Calculated properties

When Mo(CH3)Cl2 adsorbed on the Mo(110) surface is calculated with rev-vdW-DF2 (remark: some starts fell apart, so it may be short-lived), the minimum Mo(ads)-Mo(surf) bond distance is 2.40 Å, the shortest C–Mo bond length between adsorbate and surface is 2.32 Å, the shortest H–Mo bond length between adsorbate and surface is 2.09 Å, the shortest Cl–Mo bond length between adsorbate and surface is 2.58 Å, the adsorbate Mo–C bond length is 2.65 Å and the longest C-H bond length in the adsorbate is 1.14 Å.

We ran rev-vdW-DF2 on Mo(HBr)(NH2)Br3 on β-Mo2N(001) with both Mo and N atoms in the terminating layer (remark: some starts fell apart, so it may be short-lived) and found that its minimum Mo(ads)-Mo(surf) bond distance is 2.88 Å, its shortest Br–Mo bond length between adsorbate and surface is 2.61 Å, its shortest N–Mo bond length between adsorbate and surface is 2.13 Å, its longest Mo-Br bond length in the adsorbate is 2.86 Å, its adsorbate Br–H bond length is 1.45 Å and its adsorbate Mo–N bond length is 2.10 Å.